Simulation summary

According to r²SCAN, a random solid solution of Cr₂Ga₀.₇₅Ge₀.₂₅C (P6₃/mmc, #194) has a mean nearest-neighbor Cr–Ga bond distance of 2.68 Å, a mean nearest-neighbor Cr–Ge bond distance of 2.66 Å, a mean nearest-neighbour Ga–Ga distance of 2.95 Å, a mean nearest-neighbor Ga–Ge bond distance of 2.99 Å and a mean nearest-neighbour Ge–Ge distance of 3.04 Å.

According to r²SCAN+rVV10 with HSE06 band edges, Cl replacing O in C₆H₁₂O₂ (P-1, #2) (Wyckoff position 2i (0.37, 0.2, 0.49), chemical potentials set by the decomposition products) has a formation energy ΔE_f with the Fermi level at the center of the bandgap of 2.23 eV.